{"compound": "amorphous InGaZnO4 (cooled at 3 K/ps)", "system": "O atom (bonded to 1 In, 1 Ga and 2 Zn; 2.86 Å from the defect) at interstitial H (charge -1; as H on metal; nearest metals Ga at 1.6 Å, Zn at 2.0 Å, Zn at 2.4 Å, Ga at 3.1 Å and Zn at 3.1 Å)", "method": "HSE06 on r2SCAN geometries", "remark": "such values missed their lab check; a learned potential made the glass; usually not the lowest form at this charge", "C_Q(¹⁷O) [MHz]": -2.64}
{"compound": "zinc-blende silicon carbide", "system": "K in an interstitial position (K_i)", "method": "DD-RSH-CAM", "remark": "a lower state may be missing; this method missed its lab check", "highest stable charge state [e]": 1, "lowest stable defect charge state [e]": 0.00}
{"compound": "molecular H2 trapped interstitially in an amorphous In/Ga/Zn oxide, In:Ga:Zn = 4:2:3", "system": "mean over sites beside voids", "method": "HSE06 (relaxed in HSE06) + transition-state theory with r2SCAN prefactors", "remark": "a learned potential made the glass; not checked against measurements", "log10 of the per-second rate of H2 relocation over the lowest barrier, 0 charge state, 100 °C": -7.7, "log10 of the per-second rate of H2 relocation over the lowest barrier, 0 charge state, 250 °C": -1.9, "log10 of the per-second rate of H2 relocation over the lowest barrier, 0 charge state, 400 °C": 1.3}
{"compound": "sinoite (disilicon dinitride oxide)", "system": "N-site vacancy (VN), charge -2, spin 1/2, about C1 symmetry, nucleus: Si with 1 O at 1.68 Å, 2 N at 1.78 to 1.82 Å and 1 Si at 2.36 Å, 2.36 Å from the atom with the most spin", "method": "HSE06 hybrid DFT", "remark": "the isotropic part lacks core polarization", "isotropic hyperfine interaction with the ²⁹Si nucleus [MHz]": -31.0, "axial spin-dipolar term b of the ²⁹Si A-tensor (A∥ = a_iso + 2b) [MHz]": -9.22}
{"compound": "bare Ru(0001) surface", "system": "reaction Ru(dmpd)2 → C14H21Ru* + H* (by C-H scission; Ru(dmpd)2 = bis(2,4-dimethylpentadienyl)ruthenium) at a full inhibitor layer of (dimethylamino)trimethylsilane (bound by SiMe3(NMe2) → SiC5H14N* + ½ H2; 1.9 per nm²), less one molecule per cell,, 1.57 nm² cell", "method": "r2SCAN+rVV10", "remark": "not checked against measurements; the inhibitors move aside, over an unknown barrier", "ΔETS (vs. separated reactants) [eV]": -2.09, "transition-state energy relative to the adsorbed state [eV]": 0.07, "change in transition-state energy on inhibition, inhibited minus uninhibited, most favourable site on each surface [eV]": 1.56, "final-state energy with products adsorbed, relative to reactants at infinite separation [eV]": -2.74}
{"compound": "amorphous phase of In-Ga-Zn-O with 1:2:1 cation stoichiometry", "system": "Zn atom (neighbours O at 1.89, 1.95 and 1.97 Å; nearest metal Ga at 2.85 Å; 1.75 Å from the defect) at an O vacancy (charge +1; the missing O was bonded to 2 Ga and 1 Zn; nearest metals Zn at 1.8 Å, Ga at 1.8 Å, Ga at 2.9 Å, Ga at 3.2 Å and Ga at 3.2 Å)", "method": "r2SCAN meta-GGA", "remark": "not checked against measurements; a learned potential made the glass; the isotropic part lacks core polarization; this form is never the stable one in HSE06", "a_iso(⁶⁷Zn) [MHz]": 84.0, "smallest-magnitude principal value of the ⁶⁷Zn hyperfine tensor [MHz]": 75.0, "intermediate-magnitude ⁶⁷Zn A-tensor principal component [MHz]": 77.0, "principal value of A(⁶⁷Zn) with the largest magnitude [MHz]": 101}
{"compound": "an adatom of S on free-standing monolayer 1T-ZrS2", "method": "rev-vdW-DF2", "remark": "not checked against measurements", "binding energy of the free neutral atom to the sheet (positive if bound) [eV]": 2.55}
{"compound": "hydroxyl-covered monoclinic HfO2(-111) with OH densities of 2.3 nm⁻² (terminal) and 2.3 nm⁻² (bridging)", "system": "surface Hf atom (bonded to 7 O; 1.8 Å below the adsorbate-free surface's top heavy atom) beside reacted HBr (split into Br (on Hf) and H (on O)), coverage 0.76 per nm²", "method": "r2SCAN on r2SCAN+rVV10 geometries", "remark": "other products may be lower", "ground-state Bader charge of Hf [e]": 2.67, "Hf Bader charge (core-hole state, incl. hole charge) [e]": 2.81}
{"compound": "bixbyite indium oxide", "space_group": "Ia-3", "system": "Mo-on-In substitution (MoIn), on the In site with 6 O neighbours at a mean 2.19 Å, net spin 1 μB at charge +2 and 2 μB at charge +1, in a metastable form at charge +2", "method": "HISS", "remark": "such barriers missed their lab check, and real ones can be far lower", "Marcus barrier height for electron trapping at the defect with charge +2 [eV]": 0.00}
{"compound": "free-standing ZrO2 slab (parent phase: monoclinic P21/c, orientation: (110), cation layers: 8)", "system": "with 1 HCl taken up on each face per 39 Å² cell", "method": "one-shot HSE06 on r2SCAN+rVV10 orbitals and geometries", "remark": "not checked against measurements; sensitive to the arrangement of H", "IP − IP_bare (each from the bulk valence band edge and averaged over both faces) [eV]": 2.06}
{"compound": "ring-C6 adsorbed on Rh(111)", "system": "ring-C6: a ring of bare carbon atoms", "method": "r2SCAN+rVV10//rev-vdW-DF2", "remark": "the same calculation in rev-vdW-DF2 missed its lab check; the slab's lower magnetic state isn't used", "formation energy (reference species: CH4(g), H2(g)) [eV]": 11.23}
{"compound": "free-standing Hf0.5Zr0.5O2 slab (parent phase: monoclinic P21/c, orientation: (110), cation layers: 7)", "system": "Hf and Zr in alternate planes, bare", "method": "one-shot HSE06 on r2SCAN+rVV10 orbitals and geometries", "remark": "this method missed its lab check; the k-mesh can miss a band edge", "ionisation potential from the bulk valence band maximum at the higher-vacuum-level face [eV]": 7.02, "ionisation energy I from bulk Ev at the face with lower E_vac [eV]": 6.87}